Compound	System	Functional	Ground-state Bader charge of S [e]
α-quartz silica	N replacing O paired with S replacing O, charge -1, atom: S with 2 Si at 2.05 to 2.14 Å, part of the defect	DFT (r2SCAN)	-1.40